- vanadium zinc copper carbide V4ZnCuC2 [#187]: PBEsol GH 86.93 GPa, E_Hill 225.1 GPa, C11 327.7 GPa, C12 124.5 GPa, C13 114.8 GPa, C33 287.0 GPa
- TaVPt6 intermetallic [#65]: HSE06 (remark: without LO-TO splitting) highest phonon wavenumber at q = 0 (without LO–TO splitting) 216 cm⁻¹
- CdCa2SeO6 [#148]: r²SCAN+D3(BJ) orientationally averaged electronic relative permittivity εr,∞ 4.093, directionally averaged long-wavelength refractive index 2.023, birefringence (ne − no) -0.026
- Pb3Sn3S2Se4 [#5], under biaxial strain of +1% in the (010) plane, other dimensions fixed: PET-OMat-S (machine-learned potential) frequency of the lowest Γ-point optical mode (negative values denote imaginary frequencies) -40.69 cm⁻¹
- K2MgCdSb2 [P-4m2]: PBEsol incompressibility 25 GPa
- ZrCrAu8 intermetallic [#83], in the ZrTiAu8 lattice: PBEsol+SOC net spin moment 0.3 μB/atom
- CaLaZn4 intermetallic [#216]: PBEsol DOS within ~0.2 eV of EF 0.513 states/eV per atom, GH 33.97 GPa, E_Hill 85.62 GPa, C11 98.67 GPa, C12 39.98 GPa, C44 37.45 GPa
- lanthanum yttrium molybdenum nitride LaYMo2N6 [#38], -0.75% (010) biaxial strain: r2SCAN calculated smallest direct gap 1.258 eV
- SnSrSO6 [#149]: PET-OMat-S (machine-learned potential) frequency of the lowest Γ-point optical mode (negative values denote imaginary frequencies) 130.5 cm⁻¹
- yttrium silver selenide YAgSe2 [#164]: LDA (remark: without LO-TO splitting) highest phonon wavenumber at q = 0 (without LO–TO splitting) 207 cm⁻¹
- CaNbO3 [R-3c]: LDA atomic volume 12 Å³ per atom
- IrRhPt10 intermetallic [#12], +4.5% (001) biaxial strain: r2SCAN (remark: doubtful) energy difference ΔE with respect to the unstrained lattice 40.76 meV/atom